Computed values

We ran MACE-MPA-0+D3(BJ) (machine-learned potential) on ordered AlTe0.5Se0.5 (No. 187) and found that its lowest ω_opt(Γ) (< 0 if imaginary) is 23.06 cm-1.
We ran PET-OMAD-S (machine-learned potential) on Mo3GeSi5 (I4mm) (+2% biaxial strain in the (110) plane, other dimensions held) and found that its strain energy Es is 16.47 meV atom⁻¹ and its mean in-plane stress (negative in compression) is 9.240 GPa.